Crystal; Space group; Theory; Average distance from the In site to its first coordination shell [Å]
monoclinic MoLiInO₄; Cm, no. 8; DFT-PBEsol; 3.055
monoclinic In₄GeO₈; C2/m, no. 12; DFT-PBEsol; 2.129
monoclinic In₂SbBr; Cm, no. 8; PBE+D3(BJ); 2.941
monoclinic AlIn₅N₃Sb₃; Pm, no. 6; DFT-PBE; 2.731